{"compound": "single H adatom on uncoated ZrN(100)", "method": "RPBE", "remark": "not checked against measurements; the program warned about an electronic state", "adsorption energy from the free atom (negative if bound) [eV]": -2.406}
{"compound": "non-crystalline Sc2O3", "system": "one Ne atom, solute at rest in its lowest-energy site in one amorphous cell, centred 1.94 Å from the nearest atom of the solute-free host, minimum solute–host separation r(Ne–O) = 2.42 Å", "method": "r2SCAN+rVV10", "remark": "a learned potential made the glass; bonds of the glass change", "Bader charge of Ne [e]": -0.06, "largest displacement of an atom of the glass [Å]": 0.51, "strain energy of the glass [eV]": 0.24}
{"compound": "first intermediate in the aqueous cleavage of the Si-N bond of Si(OSiH3)2(NH2)-NHSiH3 (a cluster model of silicon oxynitride) by HO2⁻ (keeping its O-O bond)", "system": "3 further explicit waters, etchant at 1 mol/L, associative path; at this point: adduct", "method": "B3LYP-D4/C-PCM", "Si-N distance (bond to the leaving group) [Å]": 1.735}
{"compound": "monoclinic hafnia", "system": "defect pair of Ti substituting for Hf and N in an interstitial position, total magnetic moment 1 μB for q = -2 and 0 μB for q = -3, metastable configuration at q = -2", "method": "hybrid DFT (HSE06)", "remark": "one charge is never the lowest (negative U); the same atoms are lower as another defect; such barriers missed their lab check, and real ones can be far lower", "classical capture barrier from the configuration-coordinate curves (electron capture at charge -2) [eV]": 0.42, "Marcus capture barrier (electron capture at charge -2) [eV]": 0.19}
{"compound": "a Si dangling bond (backed by two Si and one O) near the interface of HfSiO4 on Si(001)", "system": "0.6 Å into the Si from interface 2, the lower (001) face of Si against HfSiO4, total charge 0, reaction: Si-H + HF → Si-F + H2", "method": "hybrid DFT (HSE06)", "remark": "one path at one site in one model; an end point may not be fully relaxed; not checked against measurements", "energy of the final state relative to the neutral passivated site alone and HF in the gas [eV]": -0.80, "reaction energy from separated reactants to separated products [eV]": -1.05}
{"compound": "a-In–Ga–Zn–O with cation ratio In:Ga:Zn = 1:1:2", "system": "O atom (bonded to 3 In and 1 Ga; 3.69 Å from the defect) at interstitial H (charge -1; as H on metal; nearest metals Ga at 1.7 Å, Zn at 2.2 Å, In at 2.2 Å, Zn at 2.8 Å and In at 3.1 Å)", "method": "DFT (r2SCAN)", "remark": "such values missed their lab check; a learned potential made the glass; usually not the lowest form at this charge", "quadrupole coupling C_Q of ¹⁷O [MHz]": 1.69, "field-gradient asymmetry η": 0.77}
{"compound": "HfZrO4", "space_group": "Pc", "system": "Al on Zr's site next to Ga on Hf's site, polar orthorhombic phase, Hf and Zr in alternate (001) planes, charge -2, atom: Al with 6 O at 1.87 to 2.09 Å, part of the defect", "method": "DFT (r2SCAN)", "Bader charge of Al (ground state) [e]": 2.53}
{"compound": "bare Pt(111)", "system": "ordered monolayer of the sulfonic acid C4H10O3S (R-SO3H → RSO3* + ½ H2, R = butyl), 4.28 molecules per nm², 2 per cell", "method": "BEEF-vdW on rev-vdW-DF2 geometries", "remark": "not checked against measurements; includes a rearrangement of the surface", "reaction energy per molecule (from the uncoated surface and the gas, negative if favourable) [eV]": -0.27}
{"compound": "HfO2/SiO2/Si0.75Ge0.25(001) (channel strained to Si)", "system": "O atom (bonded to 2 Si at 1.61 to 1.62 Å with an angle of 142°; 4.8 Å from the defect's centre; 1.1 Å into the amorphous SiO2 from the Si0.75Ge0.25/SiO2 interface at the channel's upper face) at a Si vacancy with added 3 H (charge +1; 2.9 Å into the Si0.75Ge0.25 from the Si0.75Ge0.25/SiO2 interface at the channel's upper face) in a stack", "method": "HSE06 ΔSCF", "remark": "atoms' shifts narrowly missed their lab check; one small model of the interface; the alloy is an ordered stand-in", "core-level O 1s binding-energy shift (relative to the mean line inside the amorphous SiO2 on the channel's upper face without the defect) [eV]": -0.41}
{"compound": "hydrolytic cleavage in water of the silicon–fluorine bond on a halogen-etched silicon surface modeled as a Si(SiH3)3–F cluster", "system": "in water alone, 1 additional explicit solvent water, direct route with no adduct", "method": "PBE0-D3(BJ)/SMD//B3LYP-D4", "remark": "this method missed its lab check; the change with temperature is unreliable", "log10 of the Eyring rate per bond in s⁻¹ (80 °C, in pure water)": -2.8, "log10 of the Eyring rate per bond in s⁻¹ (160 °C, in pure water)": -1.3}
{"compound": "otherwise H-covered Si(111)", "system": "band of the Si-Si stretch of SiH2 bonded to two Si (mixed with the Si-Si stretch of SiH3 bonded to Si; one mode per cell) at the reacting site after the step Si2H6(g) → Si2H5* + H* (at two neighbouring top atoms (bare Si and bare Si)), 1.2 nm² cell", "method": "r2SCAN+rVV10", "remark": "not checked against measurements; the product may have lower forms", "infrared intensity (per cell, field normal to the surface) [km/mol]": 0.1}
{"compound": "a-In–Ga–Zn–O with cation ratio In:Ga:Zn = 5:1:3", "system": "O atom (neighbours Zn at 2.03 Å (which has 5 O), Zn at 2.06 Å (5 O), In at 2.08 Å (5 O), In at 2.32 Å (5 O)), defect-free, melt-quenched sample 6", "method": "DFT (r2SCAN)", "remark": "not checked against measurements; a learned potential made the glass", "initial-state O 1s binding-energy shift (relative to its element's mean in the defect-free film) [eV]": -0.06}